{"compound": "YbZnPb (10-10) surface", "space_group": "P63mc, No. 186", "system": "16.3-Å-thick slab", "method": "DFT-HSE06", "average DOS within approximately ±0.2 eV of the Fermi level [states/eV per atom]": 0.341}
{"compound": "Mg2RuGa", "space_group": "P63/mmc", "system": "(10-10) surface, 7.5 Å film", "method": "optB88-vdW", "average DOS within approximately ±0.2 eV of the Fermi level [states/eV per atom]": 0.469}
{"compound": "Ti2O3", "system": "(11-20)-oriented film, ~8 Å thick, outermost O replaced by S", "method": "DFT-PBEsol", "average DOS within approximately ±0.2 eV of the Fermi level [states/eV per atom]": 0.509}
{"compound": "NbSnS2Se2", "space_group": "C2/m, No. 12", "method": "HSE06+D3(BJ)", "average DOS within approximately ±0.2 eV of the Fermi level [states/eV per atom]": 0.270}
{"compound": "Sc3Pt4In (10-10) surface", "space_group": "R-3m, No. 166", "system": "5.3-Å-thick slab", "method": "r2SCAN+SOC", "average DOS within approximately ±0.2 eV of the Fermi level [states/eV per atom]": 0.538}
{"compound": "Hf4Rh3Zn (100) surface", "space_group": "I4/mmm, No. 139", "system": "9.2-Å-thick slab", "method": "r2SCAN+SOC", "average DOS within approximately ±0.2 eV of the Fermi level [states/eV per atom]": 0.587}
{"compound": "Fe3B2 (101) surface", "space_group": "P4/mbm, No. 127", "system": "6.3-Å-thick slab", "method": "DFT-HSE06", "average DOS within approximately ±0.2 eV of the Fermi level [states/eV per atom]": 0.231, "spin polarisation of the electronic states near the Fermi level [%]": -11.64, "maximum spin magnetic moment on a single atom [μB]": 3.049}
{"compound": "SrCa3Rh (001) surface", "space_group": "P-1, No. 2", "system": "14.1-Å-thick slab", "method": "r2SCAN+SOC", "average DOS within approximately ±0.2 eV of the Fermi level [states/eV per atom]": 0.632}